According to optB88-vdW//rev-vdW-DF2, C₂H₄ adsorbed on Ir(111) (cell cross-section 1.03 nm^2) has a ΔE_ads per adsorbate (mean, 6.8 nm^-2, negative = exothermic) of -0.96 eV.
According to RPBE//rev-vdW-DF2, NH₃ adsorbed on Mo(321) (cell cross-section 1.11 nm^2) has a ΔE_ads per adsorbate (mean, 0.9 nm^-2, negative = exothermic) of -0.76 eV, a ΔE_ads per adsorbate (mean, 3.6 nm^-2, negative = exothermic) of -0.56 eV, a ΔE_ads per adsorbate (mean, 5.4 nm^-2, negative = exothermic) of -0.42 eV and a ΔE_ads per adsorbate (mean, 7.2 nm^-2, negative = exothermic) of -0.26 eV.
According to optB88-vdW//rev-vdW-DF2, NH₃ adsorbed on Ru(101̄1) (cell cross-section 0.93 nm^2) (remark: at best metastable in rev-vdW-DF2) has a ΔE_ads per adsorbate (mean, 7.6 nm^-2, negative = exothermic) of -0.66 eV.
At the r2SCAN+rVV10//rev-vdW-DF2 level, an adlayer of NO on Si-terminated CoSi2(111) (1.12 nm² cell) (remark: not checked against measurements; the surface itself rearranges; at best metastable in rev-vdW-DF2) shows a ΔE_ads per adsorbate (mean, 8.1 nm^-2, negative = exothermic) of -2.06 eV.
According to rev-vdW-DF2, an adlayer of C6H6 on Si-terminated tetragonal MoSi2(112) (1.24 nm² cell) (remark: not checked against measurements; the surface itself rearranges; a forced packing, past saturation) has a ΔE_ads per adsorbate (mean, 3.2 nm^-2, negative = exothermic) of 0.83 eV.
At the rev-vdW-DF2 level, CH₃-covered Ru/Si-terminated RuSi(110) in the CsCl structure (cell cross-section 0.97 nm^2) (remark: not checked against measurements) shows a ΔE_ads per adsorbate (mean, 10.3 nm^-2, negative = exothermic) of -1.57 eV.
According to RPBE//rev-vdW-DF2, an overlayer of C₆H₆ on Al-terminated Al₃Ti(110) (cell cross-section 1.4 nm^2) (remark: not checked against measurements; the surface itself rearranges; at best metastable in rev-vdW-DF2; a forced packing, past saturation) has a ΔE_ads per adsorbate (mean, 4.3 nm^-2, negative = exothermic) of 2.42 eV.
According to optB88-vdW//rev-vdW-DF2, 1,3-CHD/Rh(111) (1.01 nm² cell, chd: 1,3-cyclohexadiene) (remark: not checked against measurements; at best metastable in rev-vdW-DF2; a forced packing, past saturation) has a ΔE_ads per adsorbate (mean, 5.0 nm^-2, negative = exothermic) of -0.13 eV.
According to r2SCAN+rVV10//rev-vdW-DF2, an overlayer of PF₃ on Si-terminated NiSi₂(111) (cell cross-section 1.15 nm^2) (remark: not checked against measurements) has a ΔE_ads per adsorbate (mean, 1.7 nm^-2, negative = exothermic) of -0.29 eV and a ΔE_ads per adsorbate (mean, 2.6 nm^-2, negative = exothermic) of -0.32 eV.
According to optB88-vdW//rev-vdW-DF2, an adlayer of NO on Al/Co-terminated CoAl(110) (0.91 nm² cell) (remark: not checked against measurements; lies above a mixture of thinner and denser layers in rev-vdW-DF2) has a ΔE_ads per adsorbate (mean, 11.0 nm^-2, negative = exothermic) of -2.09 eV and a ΔE_ads per adsorbate (mean, 16.5 nm^-2, negative = exothermic) of -1.52 eV.
At the rev-vdW-DF2 level, CH₃ adsorbed on Al/Sc-terminated Al₃Sc(111) (cell cross-section 1.16 nm^2) (remark: not checked against measurements; at best metastable in rev-vdW-DF2; a forced packing, past saturation) shows a ΔE_ads per adsorbate (mean, 11.2 nm^-2, negative = exothermic) of -1.59 eV.